DFT results

Within r2SCANh, Rb₂SbSeCl₅ [I4mm] is found to have a theoretical Eg of 1.09 eV.
Within OFR2, Ca₆HfS₈ [Fm3̄m] (uniaxially strained by +3% along [111]) is found to have a theoretical Eg of 2.38 eV.
Within HISS, LiLuNiSi [F4̄3m] is found to have a theoretical Eg of 0.83 eV.
Within WC, Fe3Pd2Ni [C2/m] (at 9 GPa) is found to have a theoretical Eg of 0.00 eV.
Within LDA, ZrRh₄Ga₃ [R3̄m] (under biaxial strain of +2% in the (0001) plane) is found to have a theoretical Eg of 0.00 eV.
Within HSE06, Pb₅Zn₂Se₂Te₅ [R3m] is found to have a theoretical Eg of 0.61 eV.
Within HISS, YB₆ [Pm3̄m] is found to have a theoretical Eg of 0.00 eV.
MnPtSe₃S [Pm] (parallel spin alignment) was studied in r2SCAN+rVV10, where its theoretical Eg equals 0.00 eV.